First-principles data

At the r2SCAN+rVV10 level, Cu2CdTiSe4 in P-42m shows a calculated E_g^dir of 1.17 eV.
According to DFT-HSE06, BiCO2I3 in P4mm has a calculated E_g^dir of 1.66 eV.
According to DFT-r2SCAN, Li2HfN2 in #164 has a calculated E_g^dir of 3.18 eV.
According to DFT-HSE06, H2B2P2O7 in #5 has a calculated E_g^dir of 8.40 eV.